ωB97X-D3(BJ) predicts that gaseous GaCl3(NH3)⁻ (doublet, in loosely held pieces, anion of: amminetrichlorogallium) has a minimum interatomic separation between Ga and Cl of 2.252 Å and a d(Ga–N) of 3.874 Å.

ωB97X-D3(BJ) gives gaseous GaCl2(SMe)⁻ (doublet, anion of: dichloro(methanethiolato)gallium) a shortest Ga–Cl bond length (central atom to ligand) of 2.256 Å, a maximum centre-to-ligand Ga–Cl distance of 2.277 Å, a d(Ga–S) of 2.288 Å, a Cl–Ga–Cl angle of 108 deg, a smallest Cl–Ga–S valence angle of 106 deg and a maximum bond angle θ(Cl-Ga-S) of 108 deg.

ωB97X-D3(BJ) predicts that gaseous GaCl2(OSiMe3)⁺ (doublet, cation of: dichloro(trimethylsiloxo)gallium) has a shortest Ga–Cl bond length (central atom to ligand) of 2.074 Å, a maximum centre-to-ligand Ga–Cl distance of 2.102 Å, a d(Ga–O) of 1.804 Å, a Cl–Ga–Cl angle of 130 deg, a smallest Cl–Ga–O valence angle of 111 deg and a maximum bond angle θ(Cl-Ga-O) of 118 deg.

ωB97X-D3(BJ) gives gaseous GaCl3(thf) (name: trichloro(tetrahydrofuran)gallium) a shortest Ga–Cl bond length (central atom to ligand) of 2.142 Å, a maximum centre-to-ligand Ga–Cl distance of 2.158 Å, a d(Ga–O) of 1.998 Å, a smallest chlorine–gallium–chlorine angle of 116 deg, a ∠(Cl–Ga–Cl)_max of 119 deg and a smallest Cl–Ga–O valence angle of 99 deg.